Computed values

According to rev-vdW-DF2, Ge₄SeTe₃ (Pm) (+1.6% uniaxial strain along [100]) has a calculated band gap of 0.25 eV. According to r2SCAN, Pt5Cu (P4/mmm) has a calculated band gap of 0.00 eV. At the LDA level, GaSCl (Amm2) (+1.5% biaxial strain in the (001) plane, other dimensions held) shows a hole effective mass mh* harmonically averaged over directions of 2.339 mₑ. According to PBEsol, LaRu₂FeO₆ (R3) (+2.4% biaxial strain in the (0001) plane) has an electronic DOS in a window of about ±0.2 eV centered on the Fermi energy of 0.599 states/eV per atom, a degree of spin polarisation around EF of 52.55 % and a largest atomic spin magnetic moment of 3.618 μB.